Task: estimate the RPBE on rescaled r2SCAN geometries result for cleavage through a sheet of interstitial C in the (0001) plane of Ru (space group P63/mmc) (3.95 C per nm² or 1 per 4 primitive cells of the plane, neutral cell, cut between atomic planes 2.13 Å apart) (remark: not checked against measurements).
Answer: change in the rigid work of separation per C atom (from the pure crystal's) -0.66 eV, peak traction (in rigid separation, estimated at r2SCAN's peak opening) 36.7 GPa and relative change in the peak traction (from the pure crystal's, estimated at r2SCAN's peak opening) 5.0 %

Task: estimate the r2SCAN result for cleavage through a sheet of C on Si sites in the (111) plane of cubic Si (space group Fd-3m) (1.95 C per nm² or 1 per 4 primitive cells of the plane, neutral cell, cut between atomic planes 2.36 Å apart) (remark: not checked against measurements).
Answer: change in the rigid work of separation per C atom (from the pure crystal's) 0.34 eV, peak traction (in rigid separation) 23.6 GPa and relative change in the peak traction (from the pure crystal's) 6.1 %